{"formula": "indium(I) selenide", "sg": "#12", "xc": "DFT-PBEsol", "density of states within about 0.2 eV of the Fermi level [states/eV per atom]": 0.179}
{"formula": "PdIn2F5", "sg": "#123", "case": "+2% biaxial strain in (001), no Poisson relaxation", "xc": "DFT-PBEsol", "density of states within about 0.2 eV of the Fermi level [states/eV per atom]": 0.066, "energy relative to the unstrained cell [meV/atom]": 0.773, "mean in-plane stress, positive in tension [GPa]": 0.859}
{"formula": "HgSnSTe", "sg": "#123", "xc": "DFT-PBEsol", "density of states within about 0.2 eV of the Fermi level [states/eV per atom]": 0.254, "mean Fermi velocity [10⁵ m/s]": 7.791}
{"formula": "ZrTiTe4", "sg": "P2/m", "case": "+1.2% biaxial strain in the (100) plane", "xc": "mBEEF", "remark": "doubtful: the average over energy may be far from the value at the Fermi level itself, and can even change the other way", "density of states within about 0.2 eV of the Fermi level [states/eV per atom]": 0.303}
{"formula": "CuAl2-type iron distannide", "expt.": "ordered moment 1.6 μB (tetragonal, for Fe, neutron diffraction)", "xc": "DFT-PBEsol", "density of states within about 0.2 eV of the Fermi level [states/eV per atom]": 0.535, "spin polarisation near the Fermi level [%]": -25.45, "largest spin moment on one atom [μB]": 1.576}
{"formula": "CaRuC", "sg": "#129", "xc": "DFT-HSE06", "density of states within about 0.2 eV of the Fermi level [states/eV per atom]": 0.179, "shear modulus (Hill average) [GPa]": 42.23, "Young's modulus (Hill average) [GPa]": 104.3, "elastic constant C11 [GPa]": 204.1, "elastic constant C12 [GPa]": 78.85, "elastic constant C13 [GPa]": 14.12}
{"formula": "ordered TiI2.5Br0.5", "sg": "#38", "case": "+3% biaxial strain in (001), no Poisson relaxation", "xc": "DFT (LDA)", "density of states within about 0.2 eV of the Fermi level [states/eV per atom]": 1.199, "energy relative to the unstrained cell [meV/atom]": 11.77, "mean in-plane stress, positive in tension [GPa]": 1.668}
{"formula": "rhodium germanide", "sg": "#216", "xc": "DFT-PBEsol", "density of states within about 0.2 eV of the Fermi level [states/eV per atom]": 0.387, "mean Fermi velocity [10⁵ m/s]": 8.451, "energy relative to the Pnma structure [meV/atom]": 620.0}
{"formula": "IrPt2Si4", "sg": "#12", "xc": "DFT-r2SCAN", "density of states within about 0.2 eV of the Fermi level [states/eV per atom]": 0.227}
{"formula": "Li7Cu", "sg": "#12", "xc": "DFT-r2SCAN", "density of states within about 0.2 eV of the Fermi level [states/eV per atom]": 0.395, "energy relative to the Cmmm structure [meV/atom]": 1.18}
{"formula": "ScFe2CoC", "sg": "#123", "xc": "r2SCAN+SOC", "density of states within about 0.2 eV of the Fermi level [states/eV per atom]": 0.929, "largest spin moment on one atom [μB]": 2.407, "largest orbital moment on one atom, in size [μB]": 0.127}
{"formula": "iridium oxide", "sg": "#166", "xc": "HSE06+D3(BJ)", "remark": "doubtful: the average over energy may be far from the value at the Fermi level itself, and can even change the other way", "density of states within about 0.2 eV of the Fermi level [states/eV per atom]": 0.567}
{"formula": "BaNiS3", "sg": "P63/mmc", "case": "on the lattice of BaPdS3", "xc": "DFT (LDA)", "density of states within about 0.2 eV of the Fermi level [states/eV per atom]": 0.255}
{"formula": "ordered Zr0.5Ti0.5Se2", "sg": "#10", "case": "ε_[010] = -3%, uniaxial", "xc": "DFT-r2SCAN", "density of states within about 0.2 eV of the Fermi level [states/eV per atom]": 0.124}
{"formula": "CoPt5", "sg": "#123", "xc": "DFT-r2SCAN", "density of states within about 0.2 eV of the Fermi level [states/eV per atom]": 1.083, "spin polarisation near the Fermi level [%]": -34.79, "largest spin moment on one atom [μB]": 2.228}
{"formula": "Zr3NiO", "sg": "#63", "xc": "SG4", "remark": "doubtful: the average over energy may be far from the value at the Fermi level itself, and can even change the other way", "density of states within about 0.2 eV of the Fermi level [states/eV per atom]": 0.697}
{"formula": "ZrCuAl", "sg": "#74", "case": "ε_[010] = -3%, uniaxial", "xc": "DFT-PBEsol", "density of states within about 0.2 eV of the Fermi level [states/eV per atom]": 1.156, "energy relative to the unstrained cell [meV/atom]": 10.09, "uniaxial stress, positive in tension [GPa]": -6.913}
{"formula": "Ag2InBi3", "sg": "#38", "case": "+1.5% biaxial strain in (001), no Poisson relaxation", "xc": "DFT-r2SCAN", "density of states within about 0.2 eV of the Fermi level [states/eV per atom]": 0.404}
{"formula": "NbMoRuPt", "sg": "F-43m", "case": "on the lattice of NbMoRuNi", "xc": "DFT-r2SCAN", "density of states within about 0.2 eV of the Fermi level [states/eV per atom]": 0.953, "mean Fermi velocity [10⁵ m/s]": 3.764}
{"formula": "Au2CuPbTe4", "sg": "#121", "xc": "DFT-HSE06", "density of states within about 0.2 eV of the Fermi level [states/eV per atom]": 0.389}
{"formula": "InB3NP3", "sg": "Pm", "case": "at 6 GPa", "xc": "LAK", "density of states within about 0.2 eV of the Fermi level [states/eV per atom]": 0.171}
{"formula": "Ag7Zn3", "sg": "#12", "case": "under biaxial strain of -2% in the (001) plane", "xc": "DFT-PBEsol", "density of states within about 0.2 eV of the Fermi level [states/eV per atom]": 0.247, "energy relative to the unstrained cell [meV/atom]": 5.256, "mean in-plane stress, positive in tension [GPa]": -2.583}
{"formula": "ordered SnSi0.5Ge2.5C", "sg": "#8", "case": "under biaxial strain of +2% in the (001) plane", "xc": "DFT (LDA)", "density of states within about 0.2 eV of the Fermi level [states/eV per atom]": 0.077}
{"formula": "PdHF6", "sg": "#12", "case": "under biaxial strain of -0.75% in the (001) plane", "xc": "optB88-vdW", "remark": "doubtful: the average over energy may be far from the value at the Fermi level itself, and can even change the other way", "density of states within about 0.2 eV of the Fermi level [states/eV per atom]": 0.751}